Simulation summary

At the r²SCAN+rVV10 level, the reaction SiCl2(g) → SiCl2* (addition to dangling bonds; the Si atom bridges the two sites) at two neighbouring atoms of a step's edge (bare C and bare C) on otherwise hydrogen-terminated 4H-SiC(0001) surface with steps one bilayer high (in-plane supercell area 2.62 nm²) (remark: other bonds change too) shows an interatomic distance of the shorter of the two new Si-C bonds after the reaction of 1.96 Å and a d(Si–C) in the product (longer of the two new bonds) of 2.08 Å.
According to r²SCAN+rVV10, the etch step (*O)2SiF2 + CF2(g) → (*O)SiF2-CF2-*O (CF2 inserting into the Si-O back bond; once the site has reacted with 1 HF) on α-cristobalite SiO2(101) with 4.9 single silanols per nm² (1.63 nm² cell) has a bond length of the newly formed Si–C bond in the product state of 1.91 Å and a bond length of the newly formed O–C bond in the product state of 1.35 Å.